DFT results

rVV10 gives L10 PdZn (+0.8% uniaxial strain along [001]) a lowest optical phonon at the zone centre (negative if imaginary) of 158.3 cm⁻¹.
r2SCAN+rVV10 predicts that 1T-TiS$_{2}$ (-1% biaxial strain in the (0001) plane) has a lowest optical phonon at the zone centre (negative if imaginary) of 161.6 cm⁻¹.
MACE-MPA-0 (machine-learned potential) predicts that Li1 Mg1 Pt4 [P-6, no. 174] has a lowest optical phonon at the zone centre (negative if imaginary) of 63.74 cm⁻¹.
PBEsol predicts that Ba2 O4 Pb1 [I4/mmm, no. 139] (on the lattice of Ba2HfO4) has a lowest optical phonon at the zone centre (negative if imaginary) of 90.66 cm⁻¹ and a mean electronic relative permittivity of 5.067.
rVV10 gives Bi2 Ge1 Te4 [R-3m, no. 166] (at 8 GPa) a lowest optical phonon at the zone centre (negative if imaginary) of 42.49 cm⁻¹.
GFN1-xTB (tight binding) gives GaB4N3P2 [R3m] a lowest optical phonon at the zone centre (negative if imaginary) of 107.4 cm⁻¹.
PET-MAD-S 1.6 (machine-learned potential) predicts that α-Ta2C [P-3m1] (+1.2% biaxial strain in the (0001) plane) has a lowest optical phonon at the zone centre (negative if imaginary) of 106.0 cm⁻¹.
PBEsol predicts that Mg1 O2 Zn1 [Cm, no. 8] (-1.5% biaxial strain in the (001) plane) has a lowest optical phonon at the zone centre (negative if imaginary) of 105.2 cm⁻¹, a mean electronic relative permittivity of 3.727 and a long-wavelength refractive index (mean over directions) of 1.931.